{"formula": "monoclinic HfO₂", "sg": "P2₁/c, #14", "case": "Cu incorporated on the Hf sublattice, charge -1, spin 1, about C1 symmetry, nucleus: O with 3 Hf at 2.13 to 2.22 Å and 1 Cu at 2.15 Å, 2.15 Å from the atom with the most spin", "xc": "r2SCAN on HSE06 geometries", "remark": "the ground state is unsure", "quadrupole coupling eQVzz/h of ¹⁷O [MHz]": -2.13, "net spin on the atom (in its Voronoi cell) [electrons]": 0.112}
{"formula": "monoclinic ZrO₂", "sg": "P2₁/c, #14", "case": "Ge incorporated on the Zr sublattice, charge +1, spin 1/2, about C1 symmetry, nucleus: O with 4 Zr at 2.15 to 2.29 Å, 2.53 Å from the atom with the most spin", "xc": "DD-PBE0 on HSE06 geometries", "remark": "the sign means little, as η is near 1", "quadrupole coupling eQVzz/h of ¹⁷O [MHz]": -0.59}
{"formula": "alpha-quartz SiO2", "sg": "P3221", "case": "Mg on Si's site next to N on O's site, charge +2, spin 1/2, about C1 symmetry, nucleus: O with 1 N at 1.31 Å and 1 Si at 1.69 Å, 1.31 Å from the atom with the most spin", "xc": "r2SCAN on HSE06 geometries", "quadrupole coupling eQVzz/h of ¹⁷O [MHz]": -11.7, "net spin on the atom (in its Voronoi cell) [electrons]": 0.128}
{"formula": "ZnO", "case": "Ru incorporated on the Zn sublattice, charge +3, spin 1/2, about Cs symmetry, nucleus: O with 1 Ru at 1.77 Å and 2 Zn at 2.17 Å, 1.77 Å from the atom with the most spin", "xc": "DD-PBE0 on HSE06 geometries", "remark": "the sign means little, as η is near 1", "quadrupole coupling eQVzz/h of ¹⁷O [MHz]": -4.38}
{"formula": "sapphire (Al₂O₃)", "case": "Si incorporated on the Al sublattice adjacent to a missing O atom, charge -2, spin 1/2, about C1 symmetry, nucleus: O with 3 Al at 1.78 to 1.85 Å, 2.37 Å from the atom with the most spin", "xc": "r2SCAN on HSE06 geometries", "remark": "the sign means little, as η is near 1", "quadrupole coupling eQVzz/h of ¹⁷O [MHz]": -2.15}
{"formula": "bixbyite In2O3", "sg": "Ia-3", "case": "interstitial O next to interstitial O, charge +1, spin 1/2, about C1 symmetry, nucleus: O with 1 O at 1.33 Å and 2 In at 2.20 to 2.31 Å, part of the defect and with the most spin", "xc": "r2SCAN on HSE06 geometries", "quadrupole coupling eQVzz/h of ¹⁷O [MHz]": 13.7, "net spin on the atom (in its Voronoi cell) [electrons]": 0.519}
{"formula": "rutile SnO₂", "case": "oxygen–tin divacancy, charge -1, spin 1/2, about C1 symmetry, nucleus: O with 3 Sn at 2.07 to 2.08 Å, 2.63 Å from the atom with the most spin", "xc": "r2SCAN on HSE06 geometries", "quadrupole coupling eQVzz/h of ¹⁷O [MHz]": 5.26, "net spin on the atom (in its Voronoi cell) [electrons]": 0.080}
{"formula": "ordered Hf₀.₅Zr₀.₅O₂", "sg": "Pc, #7", "case": "F incorporated on the O sublattice adjacent to a H interstitial, polar orthorhombic phase, Hf and Zr in alternate (001) planes, charge -1, spin 1/2, on the O site with 1 Hf and 2 Zr at a mean 2.11 Å, about C1 symmetry, nucleus: O with 2 Hf at 2.04 to 2.08 Å, 1 Zr at 2.17 Å and 1 H at 2.32 Å, 3.38 Å from the atom with the most spin", "xc": "r2SCAN on HSE06 geometries", "remark": "this charge is never the stable one", "quadrupole coupling eQVzz/h of ¹⁷O [MHz]": 1.81, "net spin on the atom (in its Voronoi cell) [electrons]": 0.049}
{"formula": "InGaZnO₄", "sg": "P2/m, #10", "case": "S incorporated on the O sublattice, Ga and Zn ordered in rows, charge +3, spin 1/2, on the O site with 3 In and 1 Zn at a mean 2.12 Å, about C1 symmetry, nucleus: O with 1 Zn at 2.02 Å, 2 In at 2.16 to 2.20 Å and 1 S at 2.27 Å, 2.27 Å from the atom with the most spin", "xc": "r2SCAN on HSE06 geometries", "remark": "this charge is never the stable one", "quadrupole coupling eQVzz/h of ¹⁷O [MHz]": -4.13, "net spin on the atom (in its Voronoi cell) [electrons]": 0.287}
{"formula": "cubic Y2O3", "sg": "Ia-3", "case": "vacancy of O, charge -1, spin 1/2, about C1 symmetry, nucleus: O with 4 Y at 2.21 to 2.33 Å, 2.33 Å from the atom with the most spin", "xc": "r2SCAN on HSE06 geometries", "quadrupole coupling eQVzz/h of ¹⁷O [MHz]": -1.06, "net spin on the atom (in its Voronoi cell) [electrons]": 0.055}
{"formula": "sinoite (Si₂N₂O)", "case": "B incorporated on the Si sublattice, charge 0, spin 1/2, about C1 symmetry, nucleus: O with 2 Si at 1.62 to 1.64 Å, 2.77 Å from the atom with the most spin", "xc": "r2SCAN on HSE06 geometries", "quadrupole coupling eQVzz/h of ¹⁷O [MHz]": -5.26, "net spin on the atom (in its Voronoi cell) [electrons]": 0.023}
{"formula": "ZrSiO₄", "sg": "I4₁/amd, #141", "case": "missing Si atom, charge -3, spin 1/2, about Cs symmetry, nucleus: O with 2 Zr at 1.91 to 1.98 Å, 2.62 Å from the atom with the most spin", "xc": "r2SCAN on HSE06 geometries", "remark": "this charge is never the stable one", "quadrupole coupling eQVzz/h of ¹⁷O [MHz]": 1.94, "net spin on the atom (in its Voronoi cell) [electrons]": 0.019}
{"formula": "HfSiO₄", "sg": "I4₁/amd, #141", "case": "oxygen divacancy, charge +1, spin 1/2, about C2v symmetry, nucleus: O with 1 Si at 1.65 Å and 2 Hf at 2.10 to 2.25 Å, 3.81 Å from the atom with the most spin, mean of 2 alike", "xc": "r2SCAN on HSE06 geometries", "remark": "the sign means little, as η is near 1", "quadrupole coupling eQVzz/h of ¹⁷O [MHz]": 3.22}
{"formula": "monoclinic Ga₂O₃", "case": "Mn incorporated on the Ga sublattice, charge 0, spin 2, on the Ga site with 6 O at a mean 2.00 Å, about C1 symmetry, nucleus: O with 3 Ga at 1.84 to 2.03 Å and 1 Mn at 2.21 Å, 2.21 Å from the atom with the most spin", "xc": "PBEsol on HSE06 geometries", "remark": "the sign means little, as η is near 1", "quadrupole coupling eQVzz/h of ¹⁷O [MHz]": 2.93}
{"formula": "A-La₂O₃", "case": "oxygen divacancy, charge -3, spin 3/2, on the O site with 4 La at a mean 2.39 Å and the O site with 4 La at a mean 2.39 Å, about C2h symmetry, nucleus: O with 4 La at 2.33 to 2.44 Å, 4.6 Å from the atom with the most spin, mean of 4 alike", "xc": "hybrid DFT (HSE06)", "remark": "the ground state is unsure; the sign means little, as η is near 1", "quadrupole coupling eQVzz/h of ¹⁷O [MHz]": 0.70, "field-gradient asymmetry η": 0.91}